a short-circuited Ru(0001)/Hf₀.₅Zr₀.₅O₂(111)/Ru(0001) capacitor with a polar Pca2_1 film (6 cation planes thick, ordered alloy, hcp Ru strained to fit the film, abrupt single-domain model, polarization counted from cubic fluorite, with W in place of all the outermost cations and 1 O added for each outermost cation at its top interface) was studied in TASK on r2SCAN+rVV10 geometries (remark: not checked against measurements; such voltages were far off in lab checks, mostly with the wrong sign), where its built-in voltage Vbi (top minus bottom electron barrier, D = 0) equals -0.31 V.